[r2SCAN with semicore states] amorphous InGaO_x (In/Ga = 1/1), O atom (bonded to 2 In and 2 Ga at 1.83 to 2.58 Å), pristine structure from quench run 2 (remark: such values missed their lab check; a learned potential made the glass): ¹⁷O quadrupole coupling C_Q (eQV_zz/h) = 3.82 MHz
[LDA] ZrO2, tetragonal, S.G. P42/nmc, cation sites 6.25% Sr and 6.25% Mo, zero stress, one Zr28Sr2Mo2O64 special quasirandom structure (SQS) (remark: not checked against measurements): ε∞ (mean) = 5.63
[ωB97M-V//ωB97X-D3(BJ)] gaseous RhCl2Br, name: bromodichlororhodium (remark: a ground state's spin is unsure): ΔE for cation relaxation from the neutral equilibrium structure = -0.08 eV, change in anion energy upon geometry optimization from the neutral structure = -1.05 eV
[r2SCAN] CaZn2Al2 in I4/mmm (remark: not checked against measurements): Al s contribution to the projected density of states at the Fermi level = 5 %, PDOS_Al-p(EF)/ΣPDOS(EF) = 53 %, Al d-orbital share of the PDOS at EF = 1 %